Calculations on the gas-phase reaction Ga(OtBu) → Ga + OtBu with a collision-limit estimate on ωB97M-V//PBE0-D3(BJ) (remark: not checked against measurements) yield a log10 of an upper bound on the high-pressure rate constant in s⁻¹ (200 °C) of -28.0, a log10 of an upper bound on the high-pressure rate constant in s⁻¹ (300 °C) of -20.2 and a log10 of an upper bound on the high-pressure rate constant in s⁻¹ (400 °C) of -14.8.
Calculations on the gas-phase reaction PMe2(SiH3) → PMe2 + SiH3 with a collision-limit estimate on ωB97M-V//PBE0-D3(BJ) (remark: not checked against measurements) yield a log10 of an upper bound on the high-pressure rate constant in s⁻¹ (200 °C) of -13.7, a log10 of an upper bound on the high-pressure rate constant in s⁻¹ (300 °C) of -8.1 and a log10 of an upper bound on the high-pressure rate constant in s⁻¹ (400 °C) of -4.3.
Calculations on the gas-phase reaction AuMe(thf) → AuMe + THF (thf: tetrahydrofuran) with a collision-limit estimate on CCSD(T)//PBE0-D3(BJ) (remark: not checked against measurements) yield a log10 of an upper bound on the high-pressure rate constant in s⁻¹ (200 °C) of 8.0, a log10 of an upper bound on the high-pressure rate constant in s⁻¹ (300 °C) of 9.7 and a log10 of an upper bound on the high-pressure rate constant in s⁻¹ (400 °C) of 10.8.
Calculations on the gas-phase reaction BiH2(OMe) → BiH2 + OMe with a collision-limit estimate on ωB97M(2)//PBE0-D3(BJ) (remark: not checked against measurements) yield a log10 of an upper bound on the high-pressure rate constant in s⁻¹ (200 °C) of -7.7, a log10 of an upper bound on the high-pressure rate constant in s⁻¹ (300 °C) of -3.2 and a log10 of an upper bound on the high-pressure rate constant in s⁻¹ (400 °C) of -0.1.
Calculations on the gas-phase reaction SeCl(SMe) → SeCl + SMe with a collision-limit estimate on CCSD(T)//PBE0-D3(BJ) (remark: not checked against measurements) yield a log10 of an upper bound on the high-pressure rate constant in s⁻¹ (200 °C) of -8.6, a log10 of an upper bound on the high-pressure rate constant in s⁻¹ (300 °C) of -4.1 and a log10 of an upper bound on the high-pressure rate constant in s⁻¹ (400 °C) of -0.9.
Calculations on the gas-phase reaction NbCl4(NEtMe) → NbCl4 + NEtMe with a collision-limit estimate on r²SCAN-D4//PBE0-D3(BJ) (remark: not checked against measurements) yield a log10 of an upper bound on the high-pressure rate constant in s⁻¹ (200 °C) of -6.7, a log10 of an upper bound on the high-pressure rate constant in s⁻¹ (300 °C) of -2.1 and a log10 of an upper bound on the high-pressure rate constant in s⁻¹ (400 °C) of 1.1.
Calculations on the gas-phase reaction TeCl(OH) → TeCl + OH with a collision-limit estimate on ωB97M(2)//PBE0-D3(BJ) (remark: not checked against measurements; spin-orbit coupling is treated only roughly) yield a log10 of an upper bound on the high-pressure rate constant in s⁻¹ (200 °C) of -13.2, a log10 of an upper bound on the high-pressure rate constant in s⁻¹ (300 °C) of -8.0 and a log10 of an upper bound on the high-pressure rate constant in s⁻¹ (400 °C) of -4.4.
With a collision-limit estimate on PBE0-D3(BJ), we obtain for the gas-phase reaction ZrCl3(dmp) → ZrCl3 + dmp (dmp: 3-dimethylaminopropyl) (remark: not checked against measurements) a log10 of an upper bound on the high-pressure rate constant in s⁻¹ (200 °C) of -18.1, a log10 of an upper bound on the high-pressure rate constant in s⁻¹ (300 °C) of -11.4 and a log10 of an upper bound on the high-pressure rate constant in s⁻¹ (400 °C) of -6.6.
With a collision-limit estimate on r²SCAN-D4//PBE0-D3(BJ), we obtain for the gas-phase reaction InMe2(CF3) → InMe(CF3) + Me (remark: not checked against measurements) a log10 of an upper bound on the high-pressure rate constant in s⁻¹ (200 °C) of -9.0, a log10 of an upper bound on the high-pressure rate constant in s⁻¹ (300 °C) of -4.3 and a log10 of an upper bound on the high-pressure rate constant in s⁻¹ (400 °C) of -1.1.
With a collision-limit estimate on r²SCAN-D4//PBE0-D3(BJ), we obtain for the gas-phase reaction SnMe3(NEtMe) → SnMe3 + NEtMe (remark: not checked against measurements) a log10 of an upper bound on the high-pressure rate constant in s⁻¹ (200 °C) of -6.2, a log10 of an upper bound on the high-pressure rate constant in s⁻¹ (300 °C) of -1.7 and a log10 of an upper bound on the high-pressure rate constant in s⁻¹ (400 °C) of 1.4.
With a collision-limit estimate on ωB97M-V//PBE0-D3(BJ), we obtain for the gas-phase reaction WCl2(NMe2)4 → WCl2(NMe2)3 + NMe2 (remark: not checked against measurements) a log10 of an upper bound on the high-pressure rate constant in s⁻¹ (200 °C) of 1.8, a log10 of an upper bound on the high-pressure rate constant in s⁻¹ (300 °C) of 4.9 and a log10 of an upper bound on the high-pressure rate constant in s⁻¹ (400 °C) of 7.1.
With a collision-limit estimate on ωB97M(2)//PBE0-D3(BJ), we obtain for the gas-phase reaction TaCl(NH2)4 → Ta(NH2)4 + Cl (remark: not checked against measurements) a log10 of an upper bound on the high-pressure rate constant in s⁻¹ (200 °C) of -31.0, a log10 of an upper bound on the high-pressure rate constant in s⁻¹ (300 °C) of -22.6 and a log10 of an upper bound on the high-pressure rate constant in s⁻¹ (400 °C) of -16.7.
Calculations on the gas-phase reaction PH2(NH2) → PH2 + NH2 with a collision-limit estimate on r²SCAN-D4//PBE0-D3(BJ) (remark: not checked against measurements) yield a log10 of an upper bound on the high-pressure rate constant in s⁻¹ (200 °C) of -14.7, a log10 of an upper bound on the high-pressure rate constant in s⁻¹ (300 °C) of -9.1 and a log10 of an upper bound on the high-pressure rate constant in s⁻¹ (400 °C) of -5.1.
Calculations on the gas-phase reaction InCl2(acac) → InCl(acac) + Cl (acac: acetylacetonato) with a collision-limit estimate on PBE0-D3(BJ) (remark: not checked against measurements) yield a log10 of an upper bound on the high-pressure rate constant in s⁻¹ (200 °C) of -24.9, a log10 of an upper bound on the high-pressure rate constant in s⁻¹ (300 °C) of -17.5 and a log10 of an upper bound on the high-pressure rate constant in s⁻¹ (400 °C) of -12.3.
Calculations on the gas-phase reaction Cr(C2Me2)(CO)5 → Cr(C2Me2)(CO)4 + CO (C2Me2: 2-butyne) with a collision-limit estimate on PBE0-D3(BJ) (remark: not checked against measurements) yield a log10 of an upper bound on the high-pressure rate constant in s⁻¹ (200 °C) of 9.9, a log10 of an upper bound on the high-pressure rate constant in s⁻¹ (300 °C) of 11.2 and a log10 of an upper bound on the high-pressure rate constant in s⁻¹ (400 °C) of 12.1.
With a collision-limit estimate on r²SCAN-D4//PBE0-D3(BJ), we obtain for the gas-phase reaction ReO3(NEt2) → ReO3 + NEt2 (remark: not checked against measurements) a log10 of an upper bound on the high-pressure rate constant in s⁻¹ (200 °C) of -19.1, a log10 of an upper bound on the high-pressure rate constant in s⁻¹ (300 °C) of -12.4 and a log10 of an upper bound on the high-pressure rate constant in s⁻¹ (400 °C) of -7.7.
With a collision-limit estimate on PBE0-D3(BJ), we obtain for the gas-phase reaction [LuI3]2 → 2 LuI3 (remark: not checked against measurements) a log10 of an upper bound on the high-pressure rate constant in s⁻¹ (200 °C) of -3.5, a log10 of an upper bound on the high-pressure rate constant in s⁻¹ (300 °C) of 0.5 and a log10 of an upper bound on the high-pressure rate constant in s⁻¹ (400 °C) of 3.3.
Calculations on the gas-phase reaction NbCl5(PH3) → NbCl5 + PH3 with a collision-limit estimate on ωB97M-V//PBE0-D3(BJ) (remark: not checked against measurements) yield a log10 of an upper bound on the high-pressure rate constant in s⁻¹ (200 °C) of 11.7 and a log10 of an upper bound on the high-pressure rate constant in s⁻¹ (300 °C) of 12.8.
Calculations on the gas-phase reaction AuMe3(NMe3) → AuMe3 + NMe3 with a collision-limit estimate on PBE0-D3(BJ) (remark: not checked against measurements) yield a log10 of an upper bound on the high-pressure rate constant in s⁻¹ (200 °C) of 6.7, a log10 of an upper bound on the high-pressure rate constant in s⁻¹ (300 °C) of 8.7 and a log10 of an upper bound on the high-pressure rate constant in s⁻¹ (400 °C) of 10.2.
Calculations on the gas-phase reaction ZnMe(SMe) → ZnMe + SMe with a collision-limit estimate on CCSD(T)//PBE0-D3(BJ) (remark: not checked against measurements) yield a log10 of an upper bound on the high-pressure rate constant in s⁻¹ (200 °C) of -19.8, a log10 of an upper bound on the high-pressure rate constant in s⁻¹ (300 °C) of -13.3 and a log10 of an upper bound on the high-pressure rate constant in s⁻¹ (400 °C) of -8.7.
Calculations on the gas-phase reaction CuCl(N2) → CuCl + N2 with a collision-limit estimate on ωB97M-V//PBE0-D3(BJ) (remark: not checked against measurements; unsure, as CCSD(T) disagrees) yield a log10 of an upper bound on the high-pressure rate constant in s⁻¹ (200 °C) of 7.2, a log10 of an upper bound on the high-pressure rate constant in s⁻¹ (300 °C) of 8.9 and a log10 of an upper bound on the high-pressure rate constant in s⁻¹ (400 °C) of 10.1.
With a collision-limit estimate on r²SCAN-D4//PBE0-D3(BJ), we obtain for the gas-phase reaction RhCp(CO)(N2) → RhCp(N2) + CO (remark: not checked against measurements) a log10 of an upper bound on the high-pressure rate constant in s⁻¹ (200 °C) of -7.4, a log10 of an upper bound on the high-pressure rate constant in s⁻¹ (300 °C) of -2.8 and a log10 of an upper bound on the high-pressure rate constant in s⁻¹ (400 °C) of 0.4.
With a collision-limit estimate on ωB97M(2)//PBE0-D3(BJ), we obtain for the gas-phase reaction InMe2(OCH2CF3) → InMe2 + OCH2CF3 (remark: not checked against measurements) a log10 of an upper bound on the high-pressure rate constant in s⁻¹ (200 °C) of -20.9, a log10 of an upper bound on the high-pressure rate constant in s⁻¹ (300 °C) of -13.8 and a log10 of an upper bound on the high-pressure rate constant in s⁻¹ (400 °C) of -8.7.
Calculations on the gas-phase reaction Sb(OMe)3 → Sb(OMe)2 + OMe with a collision-limit estimate on ωB97M-V//PBE0-D3(BJ) (remark: not checked against measurements) yield a log10 of an upper bound on the high-pressure rate constant in s⁻¹ (200 °C) of -15.7, a log10 of an upper bound on the high-pressure rate constant in s⁻¹ (300 °C) of -9.7 and a log10 of an upper bound on the high-pressure rate constant in s⁻¹ (400 °C) of -5.5.
With a collision-limit estimate on r²SCAN-D4//PBE0-D3(BJ), we obtain for the gas-phase reaction InH2I → InH2 + I (remark: not checked against measurements) a log10 of an upper bound on the high-pressure rate constant in s⁻¹ (200 °C) of -16.4, a log10 of an upper bound on the high-pressure rate constant in s⁻¹ (300 °C) of -10.8 and a log10 of an upper bound on the high-pressure rate constant in s⁻¹ (400 °C) of -6.8.
With a collision-limit estimate on ωB97M-V//PBE0-D3(BJ), we obtain for the gas-phase reaction TiCl(NH2)3 → Ti(NH2)3 + Cl (remark: not checked against measurements) a log10 of an upper bound on the high-pressure rate constant in s⁻¹ (200 °C) of -29.9, a log10 of an upper bound on the high-pressure rate constant in s⁻¹ (300 °C) of -21.7 and a log10 of an upper bound on the high-pressure rate constant in s⁻¹ (400 °C) of -15.9.
Calculations on the gas-phase reaction Mo(EtCp)2H2 → Mo(EtCp)2H + H with a collision-limit estimate on PBE0-D3(BJ) (remark: not checked against measurements) yield a log10 of an upper bound on the high-pressure rate constant in s⁻¹ (200 °C) of -12.6, a log10 of an upper bound on the high-pressure rate constant in s⁻¹ (300 °C) of -7.4 and a log10 of an upper bound on the high-pressure rate constant in s⁻¹ (400 °C) of -3.8.
Calculations on the gas-phase reaction Bi(vinyl)3 → Bi(vinyl)2 + vinyl with a collision-limit estimate on CCSD(T)//PBE0-D3(BJ) (remark: not checked against measurements) yield a log10 of an upper bound on the high-pressure rate constant in s⁻¹ (200 °C) of -6.7, a log10 of an upper bound on the high-pressure rate constant in s⁻¹ (300 °C) of -2.2 and a log10 of an upper bound on the high-pressure rate constant in s⁻¹ (400 °C) of 1.0.
With a collision-limit estimate on PBE0-D3(BJ), we obtain for the gas-phase reaction TeMe(NMe2) → TeMe + NMe2 (remark: not checked against measurements; spin-orbit coupling is treated only roughly) a log10 of an upper bound on the high-pressure rate constant in s⁻¹ (200 °C) of 1.0, a log10 of an upper bound on the high-pressure rate constant in s⁻¹ (300 °C) of 4.1 and a log10 of an upper bound on the high-pressure rate constant in s⁻¹ (400 °C) of 6.3.
With a collision-limit estimate on CCSD(T)//PBE0-D3(BJ), we obtain for the gas-phase reaction InMe2(GeH3) → InMe2 + GeH3 (remark: not checked against measurements) a log10 of an upper bound on the high-pressure rate constant in s⁻¹ (200 °C) of -11.5, a log10 of an upper bound on the high-pressure rate constant in s⁻¹ (300 °C) of -6.5 and a log10 of an upper bound on the high-pressure rate constant in s⁻¹ (400 °C) of -3.0.
Calculations on the gas-phase reaction NH3 → NH2 + H with a collision-limit estimate on PBE0-D3(BJ) (remark: not checked against measurements) yield a log10 of an upper bound on the high-pressure rate constant in s⁻¹ (200 °C) of -31.3, a log10 of an upper bound on the high-pressure rate constant in s⁻¹ (300 °C) of -22.9 and a log10 of an upper bound on the high-pressure rate constant in s⁻¹ (400 °C) of -16.9.
With a collision-limit estimate on CCSD(T)//PBE0-D3(BJ), we obtain for the gas-phase reaction SnMe(OH)3 → SnMe(OH)2 + OH (remark: not checked against measurements) a log10 of an upper bound on the high-pressure rate constant in s⁻¹ (200 °C) of -24.7, a log10 of an upper bound on the high-pressure rate constant in s⁻¹ (300 °C) of -17.2 and a log10 of an upper bound on the high-pressure rate constant in s⁻¹ (400 °C) of -11.9.